DFT results

Within GGA-PBEsol, MoPt<sub>4</sub>Si<sub>6</sub>Zr (Pm, no. 6) is found to have a minimum first-shell distance around Si of 2.402 angstrom and a longest Si–neighbour distance in the first coordination sphere of 2.898 angstrom.
CGeSi<sub>2</sub> (Pm, no. 6) was studied in GGA-PBEsol, where its minimum first-shell distance around Si equals 1.918 angstrom and its longest Si–neighbour distance in the first coordination sphere equals 2.382 angstrom.
SiGe (Cm) was studied in DFT-LDA, where its minimum first-shell distance around Si equals 2.331 angstrom and its longest Si–neighbour distance in the first coordination sphere equals 2.402 angstrom.
ZrTiGeSi3 (C2) was studied in DFT-LDA, where its minimum first-shell distance around Si equals 2.572 angstrom and its longest Si–neighbour distance in the first coordination sphere equals 3.308 angstrom.
Within GGA-PBEsol, NiPd<sub>2</sub>PtSi<sub>4</sub> (Pm, no. 6) is found to have a minimum first-shell distance around Si of 2.346 angstrom and a longest Si–neighbour distance in the first coordination sphere of 2.844 angstrom.
SnSi5 (P21/m) was studied in r²SCAN, where its minimum first-shell distance around Si equals 2.340 angstrom and its longest Si–neighbour distance in the first coordination sphere equals 2.596 angstrom.
NiSi<sub>4</sub>Ti<sub>2</sub>Zr (Pm, no. 6) was studied in GGA-PBE, where its minimum first-shell distance around Si equals 2.355 angstrom and its longest Si–neighbour distance in the first coordination sphere equals 2.921 angstrom.
Within r²SCAN, LaSi<sub>4</sub>Ti<sub>3</sub> (Pm, no. 6) is found to have a minimum first-shell distance around Si of 2.413 angstrom and a longest Si–neighbour distance in the first coordination sphere of 3.273 angstrom.